| crystal | system | functional | remark | result |
|---|---|---|---|---|
| wurtzite GaN | pair made of Ga-site Mn and N-site S, minimum-energy configuration at every charge state | r2SCAN | the pair may not be bound; not checked against measurements | Ω_rel for q = +2 with E_F at the valence-band maximum 12.5 Å^3; trace of the relaxation volume tensor for q = +2, E_F at the CBM 23.9 Å^3; biaxial strain coefficient of the formation energy ((001) plane, tensile strain positive) in charge state +2, Fermi energy at the valence-band maximum -346 meV/%; rate of change of the formation energy with uniaxial-stress tensile strain along [100], q = +2, Fermi energy at the valence band edge, lowest value over orientations -139 meV/%; upper limit over orientations of the formation energy vs. tensile strain slope, uniaxial stress along [100], charge +2, Fermi energy at the valence band edge -74 meV/% |
| c-Si | pair made of Ga on a lattice site and Sb on a lattice site, minimum-energy configuration at every charge state | DD-r2SCAN | - | V_rel (q = 0) 14.1 Å^3; formation energy sensitivity to equibiaxial tensile strain in the (001) plane for the defect with charge 0, ∂E_form/∂ε -110 meV/%; strain derivative of the defect formation energy for uniaxial stress along [110] (tensile strain positive), charge state 0, minimum over defect orientations -53 meV/%; strain derivative of the defect formation energy for uniaxial stress along [110] (tensile strain positive), charge state 0, maximum over defect orientations -50 meV/% |
| alpha-quartz GeO2 | vanadium interstitial, in the lowest-lying minimum on its diffusion path | PBEsol | a rival form or path lies close; not checked against measurements | Ω_rel for q = +2 with E_F at the valence-band maximum 11.0 Å^3; trace of the relaxation volume tensor for q = +2, E_F at the CBM 21.0 Å^3 |
| alpha-Al2O3 | pair made of Al-site Ca and Al-site Si, minimum-energy configuration at every charge state | HSE06 | not checked against measurements | V_rel (q = 0) 8.6 Å^3; formation energy sensitivity to equibiaxial tensile strain in the (001) plane for the defect with charge 0, ∂E_form/∂ε -280 meV/%; strain derivative of the defect formation energy under uniaxial tension along [100], charge state 0 -98 meV/% |